Crystal, Symmetry, System, Theory, Result, measured
tetragonal Rb2Tl8S5, "I422, #97", -, r²SCAN+rVV10, density 7.32 g/cm³; cohesive energy 2.97 eV/atom, -
triclinic HfSbNS, "P-1, #2", -, DFT-PBE, density 6.04 g/cm³; energy above competing phases 124 meV/atom; cohesive energy 5.36 eV/atom, -
orthorhombic Y2Ga3, "Fdd2, #43", -, DFT-PBE, density 5.92 g/cm³; energy above competing phases 33 meV/atom; cohesive energy 3.89 eV/atom; states at Fermi level 0.71 per eV per atom, -
rhombohedral YCrN2, "R-3m, #166", -, r²SCAN+rVV10, density 6.17 g/cm³; energy above competing phases 104 meV/atom; cohesive energy 5.80 eV/atom, -
cubic YbHO, "F-43m, #216", -, r²SCAN+rVV10, density 9.27 g/cm³; energy above competing phases 2 meV/atom; cohesive energy 4.74 eV/atom, -
monoclinic Mn2PtO6, "C2/m, #12", -, DFT-r2SCAN, density 7.59 g/cm³; energy above competing phases 16 meV/atom; cohesive energy 4.77 eV/atom; states at Fermi level 0.03 per eV per atom, -
rhombohedral GdIr3, "R-3m, #166", -, DFT-r2SCAN, density 17.21 g/cm³; energy above competing phases 14 meV/atom; cohesive energy 6.96 eV/atom; states at Fermi level 0.90 per eV per atom, -
orthorhombic NiFe2O4, "Imma, #74", -, DFT-r2SCAN, density 5.38 g/cm³; energy above competing phases 33 meV/atom; cohesive energy 5.17 eV/atom, "NiFe2O4 (spinel, Fd-3m): density = 5.38 g/cm³ (298 K)"
tetragonal BaPdAl2Sn, "P4/nmm, #129", -, r²SCAN+rVV10, density 5.83 g/cm³; energy above competing phases 223 meV/atom; cohesive energy 4.05 eV/atom; states at Fermi level 0.43 per eV per atom, -
monoclinic Cr2TiTe4, "C2/m, #12", -, DFT-PBE, density 6.29 g/cm³; energy above competing phases 42 meV/atom; cohesive energy 3.66 eV/atom; states at Fermi level 0.44 per eV per atom, -
alpha-Ga2O3, -, -, DFT-PBE, density 6.19 g/cm³; cohesive energy 4.72 eV/atom, "density = 6.44 g/cm³ (corundum, calculated from unit cell); Ga2O3 (C2/m): cohesive energy = 4.94 eV per atom (heats of formation)"
orthorhombic La2CrO6, "Ccce, #68", -, DFT-r2SCAN, density 5.39 g/cm³; energy above competing phases 18 meV/atom; cohesive energy 6.17 eV/atom, -
tetragonal CaNiF6, "P4_2/m, #84", without spin polarization, DFT-r2SCAN, density 3.24 g/cm³; cohesive energy 4.17 eV/atom, -
monoclinic Li5Ni3O8, "C2/m, #12", -, DFT-r2SCAN, density 4.41 g/cm³; energy above competing phases 29 meV/atom; cohesive energy 4.40 eV/atom, -
orthorhombic Na2AuP, "Cmcm, #63", -, r²SCAN+rVV10, density 5.44 g/cm³; energy above competing phases -87 meV/atom; cohesive energy 2.95 eV/atom, -
cubic LiMgP, "P-43m, #215", -, LAK, density 1.89 g/cm³, -
Pt2Te3, R-3c, -, optB86b-vdW, density 10.24 g/cm³; energy above competing phases 115 meV/atom; states at Fermi level 0.50 per eV per atom, -
monoclinic Na3BiO4, "P2/c, #13", -, DFT-PBE, density 5.20 g/cm³; energy above competing phases -63 meV/atom; cohesive energy 3.65 eV/atom, -
tetragonal Gd2PdPt3Ge4, "P-4m2, #115", -, DFT-r2SCAN, density 11.60 g/cm³; energy above competing phases -1 meV/atom; cohesive energy 5.39 eV/atom; states at Fermi level 0.47 per eV per atom, -
Ba2CaMoO6, I4/m, -, DFT-PBEsol, density 5.82 g/cm³, -
hexagonal Zr3Ti2Sb3As, "P6_3/mcm, #193", -, DFT-r2SCAN, density 7.44 g/cm³; cohesive energy 4.93 eV/atom; states at Fermi level 0.719 per eV per atom, -
monoclinic NiMn2PN4, "Cm, #8", -, DFT-r2SCAN, density 5.08 g/cm³; energy above competing phases 89 meV/atom; cohesive energy 4.63 eV/atom, -
rhombohedral HgHfF6, "R-3, #148", -, DFT-r2SCAN, density 6.30 g/cm³; energy above competing phases 44 meV/atom; cohesive energy 4.62 eV/atom, -
cubic Fe2HfAl, "Fm-3m, #225", without spin polarization, DFT-r2SCAN, density 9.89 g/cm³; cohesive energy 4.95 eV/atom; states at Fermi level 1.55 per eV per atom, -